Simulation summary

Q: What does r2SCAN+rVV10 give for a Cl atom (in Cl3Si; bonded to Si; accepting an H bond from O; one of 3 alike) of reacted SiCl4 (split into Cl3Si (on O) and Cl (on Si)) on dried a-SiO2 with strained, exposed Si atoms and 1.4 free OH groups per nm² (areal coverage of 0.69 per square nanometer) (remark: one small patch, and a learned potential made the glass; the surface is metastable, as it has a lower form; other products may be lower)?
A: The r(Cl-Si) is 2.03 Å, the H···acceptor distance of the hydrogen bond accepted from O is 2.53 Å and the height h above the top non-H atom of the adsorbate-free slab is 1.2 Å.

Q: What does HSE06 give for a single F-for-O substitution in an amorphous oxide with cation composition In:Ga:Zn = 1:2:1 (O site originally coordinated by three Ga atoms at 1.88, 1.93 and 1.98 Å) (remark: a learned potential made the glass; not checked against measurements; one site in one model; includes a lasting rearrangement of the glass)?
A: The (+1/-1) thermodynamic transition level below the conduction band edge is -1.02 eV.

Q: What does binary-encounter-Bethe (BEB) theory on Hartree-Fock orbitals with an ωB97M-V threshold give for gaseous Cu(PH3) (name: (phosphine)copper) (remark: not checked against measurements; Hartree-Fock's electronic state may differ from DFT's)?
A: The total electron-impact ionization cross section at 50 eV is 7.71 Å², the total electron-impact ionization cross section at 70 eV is 7.92 Å², the total electron-impact ionization cross section at 100 eV is 7.67 Å², the total electron-impact ionization cross section at 200 eV is 6.39 Å², the total electron-impact ionization cross section at 500 eV is 4.13 Å² and the total electron-impact ionization cross section at 1000 eV is 2.65 Å².

Task: estimate the LAK on r2SCAN geometries result for a Ga atom (bonded to 5 O; 3.16 Å from the defect) at an O vacancy holding one H (charge -1; as H on metal; the missing O was bonded to 2 Ga and 2 Zn; nearest metals Zn at 1.3 Å, Zn at 1.6 Å, Ga at 2.3 Å, In at 2.8 Å and Ga at 3.2 Å) in amorphous InGaZnO4 (cooled at 3 K/ps) (remark: such values missed their lab check; a learned potential made the glass; it may ionize in a larger cell; metals trap two of the electrons, and in HSE06 such forms are almost never as stable as charge +1).
Answer: ⁷¹Ga NMR quadrupolar coupling parameter C_Q -10.2 MHz

Task: estimate the transition-state theory with Eckart tunneling on PBE0-D3(BJ)//ωB97X-D3(BJ) result for SiCl4 + Al(C2H5)3 → SiCl3CH2CH3 + Al(C2H5)2Cl (gas-phase ligand exchange) (remark: not checked against measurements).
Answer: decadic logarithm of the reaction rate constant in cm³ per molecule per second at 100 °C in the high-pressure limit -25.3, decadic logarithm of the reaction rate constant in cm³ per molecule per second at 200 °C in the high-pressure limit -23.3, decadic logarithm of the reaction rate constant in cm³ per molecule per second at 300 °C in the high-pressure limit -21.9 and decadic logarithm of the reaction rate constant in cm³ per molecule per second at 400 °C in the high-pressure limit -21.0

Q: What does BEEF-vdW on rescaled rev-vdW-DF2 geometries give for Ta_W in W(110) (site depth 4.4 Å) (remark: the same calculation in rev-vdW-DF2 missed its lab check on pure metals)?
A: The E_f(Ta_W) with respect to solid Ta and W is -0.49 eV.

Task: estimate the ωB97M-V//ωB97X-D3(BJ) result for the gas-phase dissociation PMe2(NCO)⁻ (in loosely held pieces) → PMe2 + NCO⁻ (remark: not checked against measurements; the ion is at best metastable; a dipole-bound anion wouldn't show in this basis).
Answer: dissociation energy (T = 0 K) 0.41 eV

Task: estimate the DD-PBE0 + transition-state theory with r2SCAN prefactors result for oxygen vacancy in amorphous indium–zinc oxide (In:Zn atomic ratio 2:1) (model 5 (168 atoms/cell)) (remark: a learned potential made the glass; not checked against measurements; corrected for the glass's own relaxation).
Answer: log10 of the defect diffusion coefficient in cm²/s for charge state +2 at 100 °C -14.7, log10 of the defect diffusion coefficient in cm²/s for charge state +2 at 200 °C -11.7, log10 of the defect diffusion coefficient in cm²/s for charge state +2 at 300 °C -9.7 and log10 of the defect diffusion coefficient in cm²/s for charge state +2 at 400 °C -8.3